Computed values

## Cs3MnF5 [P4/mmm], compare: mixture
DFT (PBEsol) results
band gap in PBEsol: 2.41 eV

## AgMnF3 [I4/mcm]
r²SCAN+U results
largest atomic moment: 4.21 μB
magnetisation: 0.00 T
lead of parallel spins over the best other order: -28 meV per magnetic atom

## K3Te7 [Cmmm]
DFT (PBEsol) results
theoretical band gap: 0.00 eV

## LiCrVF6 [P-31c], transition: Curie
r²SCAN+U fit to orders results
mean-field Curie temperature by the fit to orders: 95 K
Curie-Weiss temperature by the fit to orders: 95 K
magnon bandwidth by the fit to orders: 33 meV
spin-wave stiffness by the fit to orders: 33 meV Å²